ZrInAl₂ (space group I-4m2)
functional: MACE-MPA-0 (machine-learned potential)
K_0: 97 GPa

Ti₅Au (space group Cmmm)
functional: PBEsol
K_0: 135 GPa

In₂BiSb (space group P-4m2)
functional: PET-OMAD-S (machine-learned potential)
K_0: 36 GPa

BeCd₃Se₂Te₂ (space group Cmm2)
functional: PET-OMat-S (machine-learned potential)
K_0: 44 GPa

Hf₂Pd₃Ag (space group P4mm)
functional: PET-OMat-S (machine-learned potential)
K_0: 143 GPa

YHf₂Rh₃ (space group P4/mmm)
functional: PBEsol
K_0: 150 GPa

RbKZn2As2 (space group P-3m1)
functional: PBEsol
K_0: 36 GPa

CsCuClI (space group Cmcm)
functional: MACE-MPA-0 (machine-learned potential)
K_0: 13 GPa